DFT results

compound & symmetry & case & theory & remark & result & experimental value \\
\hline
Zn$_{3}$Cd$_{2}$In$_{2}$S$_{8}$ & #22 & -3.6% (001) biaxial strain, out-of-plane dimension fixed & HSEsol & - & calculated lowest direct bandgap 2.493 eV; total energy per atom referenced to zero strain 24.64 meV atom⁻¹; average in-plane stress (tensile positive) -5.269 GPa & - \\
Sr4Al6O12Te & I-43m & - & DFT (r2SCAN) & without LO-TO splitting & highest optical phonon frequency at Γ 949 cm⁻¹ & - \\
InGaAlBSb$_{4}$ & #82 & - & PET-OMAD-S (machine-learned potential) & - & Hill-averaged shear modulus G$_{H}$ 30.46 GPa; polycrystalline Young's modulus (Hill) 77.54 GPa; elastic stiffness c11 86.19 GPa; elastic stiffness c12 45.97 GPa; elastic stiffness c13 41.55 GPa; elastic stiffness c33 82.07 GPa & - \\
BeZn3S4 & R3m & +2.4% uniaxial strain along [1-100], other dimensions held & DFT (r2SCAN) & - & lowest ω$_{opt}$(Γ) (< 0 if imaginary) 61.29 cm⁻¹; average electronic part of the relative permittivity 5.286; isotropically averaged refractive index n(λ → ∞) 2.299 & - \\
HfSTe & #164 & - & r2SCAN+rVV10 & - & a-axis lattice constant 3.770 Å; c 12.79 Å; density 7.136 g cm⁻³; nearest-neighbor distance averaged over all atoms 2.712 Å & - \\
L12 Pd$_{3}$Au & - & - & OFR2 & - & mean atomic volume 15.2 A^3/atom & - \\
Nb$_{6}$Cr & #12 & +1% axial strain in the [100] direction & DFT (PBEsol) & - & DOS near E$_{F}$ (about ±0.2 eV) 1.273 states/eV per atom; total energy per atom referenced to zero strain 0.463 meV atom⁻¹; uniaxial stress σ (positive in tension) 0.786 GPa & - \\
CHf$_3$N$_3$W & Amm2 & - & DFT (r2SCAN) & - & mean atomic volume 11.4 A^3/atom & - \\
Ca$_{2}$InIO$_{6}$ & #146 & - & LC-ωPBE & - & elastic stiffness c33 110.5 GPa; elastic stiffness c44 31.24 GPa; ν (Hill average) 0.318; v$_{L}$ (polycrystal) 5.189 km/s; shear sound speed (polycrystalline) 2.681 km/s; Debye temperature from elastic constants 359.5 K & - \\
TaVW$_{2}$ & #10 & - & r2SCAN+SOC & - & mean atomic volume 15.7 A^3/atom & - \\
LuCuIn$_{3}$ & #107 & - & PET-MAD-S 1.6 (machine-learned potential) & - & mean atomic volume 22.0 A^3/atom & - \\
Na$_{2}$ScSbTe$_{4}$ & #10 & - & DFT (PBEsol) & - & shear sound speed (polycrystalline) 1.947 km/s; Debye temperature from elastic constants 208.3 K & - \\
epsilon-iron monosilicide & - & - & DFT (r2SCAN) & - & density 6.532 g cm⁻³; nearest-neighbor distance averaged over all atoms 2.254 Å; a-axis lattice constant 4.403 Å; average of the 13 shortest interatomic distances from the Fe site 2.518 Å & density = 6.17 g/cm³, a = 4.49 Å (cubic) \\
ordered W$_{0.5}$Mo$_{0.5}$S$_{1.5}$Se$_{0.5}$ & #156 & pressurized to 4 GPa & r2SCAN+D3(BJ) & - & calculated lowest direct bandgap 1.271 eV & - \\
PbZnBr2I2 & C2/m & - & HSE06+D3(BJ) & without LO-TO splitting & highest optical phonon frequency at Γ 151 cm⁻¹ & - \\
ordered Sc$_{0.25}$Al$_{0.75}$N & #38 & pressurized to 10 GPa & DFT (PBEsol) & - & lowest ω$_{opt}$(Γ) (< 0 if imaginary) 165.2 cm⁻¹; mean phonon thermal conductivity κ$_{ph}$ at a temperature of 300 K 85.25 W/(m K); lattice thermal conductivity (κ$_{xx}$ + κ$_{yy}$ + κ$_{zz}$)/3 at room temperature with one isotope per element 85.32 W/(m K) & - \\